First-principles data

Q: What does r2SCAN+D3(BJ) give for trigonal Al1 Ga7 Se8 (No. 156)?
A: The lowest optical-branch frequency at the BZ center (negative for an imaginary mode) is 12.49 cm⁻¹.

Q: What does LDA give for tetragonal La2 Pd1 Ru1 (No. 123) (remark: doubtful)?
A: The average Fermi velocity is 3.946 10⁵ m/s.